Simulation summary

ordered Sr0.8Ca0.2O (I4/m), (110) surface plane, thickness t = 22.6 Å
functional: MACE-MPA-0+D3(BJ) (machine-learned potential)
surface energy per unit area: 1.20 J/m2

LiPoO2Br (P21/m), (001) surface plane, thickness t = 14.3 Å
functional: PET-MAD-S 1.6 (machine-learned potential)
surface energy per unit area: 0.75 J/m2

NiNbO4 (C2/m), (100) surface plane, thickness t = 11.4 Å
functional: hybrid DFT (HSE06)
remark: doubtful: it includes the strain energy of another functional's geometry
surface energy per unit area: 0.90 J/m2

BaCu2Si (Pmmn), (100) surface plane, thickness t = 12.5 Å
functional: hybrid DFT (HSE06)
remark: doubtful: it includes the strain energy of another functional's geometry
surface energy per unit area: 0.81 J/m2